First-principles data

We ran PBE on orthorhombic AlB$_2$N$_3$ (Imm2, #44) ([010]–[001] shear strain: +2.25%) and found that its conduction-band effective mass is 0.41 m_0.